aluminium nitride, carbon-titanium pair (C(N)–Ti(Al)), charge -1, spin 1/2, about Cs symmetry, nucleus: Al with 3 N at 1.91 to 1.92 Å and 1 C at 1.92 Å, 3.0 Å from the atom with the most spin by DD-PBE0 on HSE06 geometries (remark: the isotropic part lacks core polarization) -> isotropic ²⁷Al hyperfine coupling a -4.58 MHz, axial ²⁷Al hyperfine coupling b (A∥ = a + 2b) 0.63 MHz
α-aluminum(III) oxide (R-3c), manganese-for-aluminum substitution, charge -1, spin 5/2, about C3 symmetry, nucleus: Al with 6 O at 1.85 to 1.99 Å, 3.41 Å from the atom with the most spin, mean of 3 alike by DD-PBE0 on HSE06 geometries (remark: the isotropic part lacks core polarization) -> isotropic ²⁷Al hyperfine coupling a 1.23 MHz, axial ²⁷Al hyperfine coupling b (A∥ = a + 2b) 0.56 MHz